Computed values

Within r2SCAN+rVV10, luzonite Cu$_3$AsS$_4$ is found to have a net magnetic moment of 0.0 μB per atom.
The (102) surface of In$_2$BiAs in I-42d was studied in DFT-r2SCAN (remark: on (102), next to As and In), where its energy of H2's fragments side by side in r2SCAN equals 0.16 eV.
Within DFT-r2SCAN, the (10-11) surface of Na$_2$AgIn$_2$ in R-3m is found to have a work function of 2.6 eV.
Within DFT-r2SCAN, LaCu2Cd9 in I41/amd is found to have a volume of 21 Å³ per atom.
Within DFT-r2SCAN, the (331) surface of C15 MgCu$_2$ is found to have a work function of 3.8 eV.
CsWCl6 in C2/c was studied in DFT-r2SCAN (remark: the magnetic order is undecided), where its largest atomic moment equals 0.58 μB, its magnetisation equals 0.00 T and its lead of parallel spins over the best other order equals 0.0 meV per magnetic atom.
Within DFT-r2SCAN, Fe$_{13}$Ge$_3$ in Pm-3m is found to have a largest atomic moment of 2.89 μB, a magnetisation of 2.02 T, a size of the spin polarisation at Fermi level of 48 % and a lead of parallel spins over the best other order of 101 meV per magnetic atom.
Within r2SCAN+rVV10, In$_2$AsS in P4/mmm is found to have an elongation of the equilibrium shape of 1.14, a flatness of the equilibrium shape of 1, a share of the equilibrium shape on its main form of face of 44 %, a mean surface energy of the equilibrium shape of 0.58 J/m², a formation energy of a 5 nm particle of -0.355 eV per atom and a sphericity of the equilibrium shape of 0.92.
Within r2SCAN+rVV10, the (116) surface of YIr$_2$In$_7$ in I4/mmm is found to have a work function of 4.3 eV.
Within DFT-r2SCAN, the (001) surface of Nb$_3$Si in I-4 is found to have a work function of 4.3 eV.
half-Heusler ZrIrAs in F-43m was studied in DFT-r2SCAN, where its volume equals 19 Å³ per atom.
Within DFT-r2SCAN, the (100) surface of ScTi2N in Cmmm (remark: on (100), next to Sc and Ti) is found to have an energy of H2's fragments side by side in r2SCAN of -2.31 eV.
Ca$_6$Mg$_2$Cd in P-62m was studied in r2SCAN+rVV10, where its net magnetic moment equals 0.0 μB per atom.
Within DFT-r2SCAN, Pt$_7$Ag$_4$ in C2/m is found to have a density of 17.10 g/cm³, an energy above competing phases of 26 meV/atom, a cohesive energy of 4.69 eV/atom and a states at Fermi level of 0.74 per eV per atom.
Mg$_4$ZnSe$_5$ in Cmc2$_1$ was studied in DD-r2SCANH with spin-orbit coupling, where its computed band gap equals 4.2 eV.
Within derived from a search for surface states (r2SCAN), wurtsalt ZnZrN$_2$ (remark: a learned potential puts a cut that couldn't be used 0.15 J/m² lower) is found to have a share of the crystal's semilocal gap that the face keeps of 94 %.